tetragonal Au₄Bi₄Ca in I4/m | DFT (r2SCAN) | electronic density of states near the Fermi level (within about 0.2 eV) 0.354 states/eV per atom